DFT results

tetragonal YRu$_2$AsP (space group I4mm) by PET-OMat-S (machine-learned potential) → formation energy -0.86 eV per atom
rhombohedral Zr$_3$NO (space group R$\bar{3}$) by MACE-MPA-0 (machine-learned potential) → formation energy -1.79 eV per atom
rhombohedral Ba$_2$LaBiO$_6$ (space group R$\bar{3}$) by MACE-MPA-0+D3(BJ) (machine-learned potential) → formation energy -2.63 eV per atom
KInS2 (space group C2) by PBEsol → formation energy -0.87 eV per atom